Formula; Space group; Case; Functional; Remark; Result
MgNi2Sn; Fm-3m; -; LAK; not checked against measurements; "specific Sharvin conductance, (001) plane 0.892 ×10¹⁵ S/m²; specific Sharvin conductance, (110) plane 0.909 ×10¹⁵ S/m²; specific Sharvin conductance, (111) plane 0.934 ×10¹⁵ S/m²; average Sharvin conductance per unit area over all plane orientations 0.910 ×10¹⁵ S/m²"
P42/nmc ZrO₂ containing 3.12 cation% Gd, 3.12 cation% Ga and compensating vacancies on 1.56% of O sites; -; stress-free, one quasi-random Zr30GdGaO63 cell; DFT (PBEsol); the same calculation in r2SCAN+rVV10 missed its lab check; ΔE vs. Pca2_1 -7.0 meV per formula unit
hydrogenated amorphous silicon carbide (a-SiC:H, 42 at.% H, Si₄₀C₄₄H₆₀ cell); -; one NH3 molecule, at one cell's bottleneck, in a ring of 9 Si and 9 C atoms, centred 1.17 Å from the nearest atom of the undisturbed glass, closest contact H to H 1.51 Å, at the transition state; r2SCAN+rVV10; "the glass is a bond-switching model; a lower path may be missing"; "harmonic vibrational frequency of the guest's 7th highest mode with the glass atoms frozen 570 cm⁻¹; harmonic vibrational frequency of the guest's 8th highest mode with the glass atoms frozen 530 cm⁻¹; harmonic vibrational frequency of the guest's 9th highest mode with the glass atoms frozen 340 cm⁻¹; harmonic vibrational frequency of the guest's 10th highest mode with the glass atoms frozen 300 cm⁻¹; harmonic vibrational frequency of the guest's 11th highest mode with the glass atoms frozen 270 cm⁻¹"
the gas-phase dissociative electron attachment e⁻ + SnF(OH)2 → Sn(OH)2 + F⁻; -; -; CCSD(T)//ωB97X-D3(BJ); not checked against measurements; 0 K thermochemical threshold energy -0.49 eV
amorphous 2:1:1 indium-gallium-zinc oxide; -; "O atom (bonded to 1 In and 2 Ga; 2.72 Å from the defect) at an O vacancy (charge 0; the missing O was bonded to 2 In and 1 Ga; nearest metals In at 1.6 Å, In at 1.8 Å, In at 2.7 Å, Ga at 2.8 Å and Ga at 3.4 Å)"; HSE06 on r2SCAN geometries; "such values missed their lab check; a learned potential made the glass"; C_Q(¹⁷O) 4.93 MHz
[VO(OH)(H₂O)₄]2+ (solvent: water); -; octahedral, singlet; B3LYP-D4/C-PCM with 12 explicit outer waters; -; "average V=O bond length 1.574 Å; mean vanadium–oxygen distance for coordinated OH⁻ 1.736 Å; mean bond length ⟨V–Ow⟩ 2.072 Å; mean number of H-bonds donated by the solute to the outer waters 9; mean number of hydrogen bonds donated to the solute by outer-shell water molecules 0.7"
CF₃SO₃ + H⁻ channel of DEA to gaseous CF₃SO₃H; -; parent molecule: trifluoromethanesulfonic acid; PBE0-D3(BJ)//ωB97X-D3(BJ); not checked against measurements; 0 K thermochemical threshold energy 3.86 eV
Ir(O)H⁺ + H dissociation pathway of isolated Ir(O)H₂⁺; -; -; ωB97M-V//ωB97X-D3(BJ); not checked against measurements; dissociation energy at 0 K 3.13 eV
N on Se's site beside a vacancy of Se across the layer in free-standing monolayer 2H-WSe2; -; -; HSE06 hybrid DFT; not checked against measurements; pair binding energy (neutral defects, positive if bound) 0.75 eV
SiO₂ on Si₀.₇₅Ge₀.₂₅(001) pseudomorphic to Si; -; "Ge atom (bonded to 3 Si at 2.43 to 2.65 Å and 1 Ge at 2.46 Å; 2.0 Å from the defect's centre; 5.8 Å into the Si0.75Ge0.25 from the interface) at a Si vacancy (charge -1; spin moment 1 μB; 4.8 Å into the Si0.75Ge0.25 from the interface) in a stack"; PBEsol ΔSCF on HSE06 geometries; "atoms' shifts narrowly missed their lab check; one small model of the interface; the alloy is an ordered stand-in; not converged with the cell's size"; Ge 2p chemical shift due to initial-state effects, relative to the same atom in the defect-free system -0.22 eV
clean NiAl(110) slab; -; etch step CH3F(g) → CH3 (on 1 Al and 2 Ni) + F (on 1 Al) (CH3F breaking its C-F bond), 0.92 nm² cell; r2SCAN+rVV10; -; "net Bader charge on the reacting C atom at the saddle point 0.09 e; net Bader charge on the reacting F atom at the saddle point -0.80 e"
bare α-Al2O3(0001); -; ordered monolayer of the amine C12H27N (R-NH2 → RNH2*, R = dodecyl); r2SCAN+rVV10 on rev-vdW-DF2 geometries; this kind of calculation missed its lab check; packing density with the lowest energy per molecule among 2.56, 3.41 and 5.11 2.56 molecules/nm²
Si; -; Y at a substitutional site, charge -1, Y relaxed off the site, no free-carrier scattering; PBEsol (partly with r2SCAN force constants) + T-matrix and Boltzmann transport; "the same calculation in r2SCAN missed its lab check on dopants that give free carriers; from a small supercell, whose images affect the defect strongly; rough, as it relaxed to another structure than r2SCAN's; that move may be an artifact of one k-point; rough, as its distortion may be an artifact of one k-point"; "defect concentration giving ΔκL/κL,0 = −10% at 300 K 9.1e+17 per cm³; defect concentration giving ΔκL/κL,0 = −50% at 300 K 2.4e+19 per cm³"
hafnon (HfSiO₄); -; Si-H pair (Si_Hf–Hᵢ), charge -1, C1 symmetry, local vibrational mode: the highest of 4, mainly a stretch of Si-H; r2SCAN meta-GGA; -; "mode kinetic energy fraction on the defect H 0.96; mode kinetic energy fraction on the defect Si 0.04; angle between the c axis and the displacement of the defect H atom 68 deg"
CuAl₂; No. 140; P in an interstitial position, most stable site, P taken from PH3 with release of H2; RPBE on rescaled r2SCAN geometries; not checked against measurements; "solution energy E_sol excluding zero-point energy 0.98 eV; solution energy including r2SCAN zero-point energy 0.81 eV"
Pd₃Tl₂Se₂; No. 166; r2SCAN structure; r2SCAN meta-GGA; -; "ρ₀λ product along a (constant mean free path approximation) 21.8 ×10⁻¹⁶ Ω m²; product of bulk resistivity and electron mean free path for current along c, with constant mean free path 24.3 ×10⁻¹⁶ Ω m²; ratio λ/⟨σ⟩ of mean free path to direction-averaged conductivity (constant λ) 22.6 ×10⁻¹⁶ Ω m²"